Computed values

GeSi31 [I-43m] was studied in DFT-r2SCAN, where its formation energy equals 0.00 eV atom⁻¹.